Simulation summary

[PBE, from the optical spectrum] PtZnGa (No. 216), wavelength: 532, thickness: 10: plasma energy of the free electrons = 7.84 eV
[r2SCAN, averaged at 300 K] calcium plumbate (No. 55): mean hole mass = 2.282 mₑ